First-principles data

## clean Mo(110) surface, reaction Ru(tmm)(CO)3 → C7H5O3Ru* + H* (by C-H scission; Ru(tmm)(CO)3 = tricarbonyl(trimethylenemethane)ruthenium) at a full inhibitor layer of pyridine (bound by pyridine → C5H4N* + ½ H2; 4.6 per nm²), A = 1.54 nm² per cell
r2SCAN+rVV10 results
transition-state C–H distance (reacting atoms): 1.54 Å
transition-state H–Mo distance (reacting atoms): 1.96 Å
transition-state C–Mo distance (reacting atoms): 2.42 Å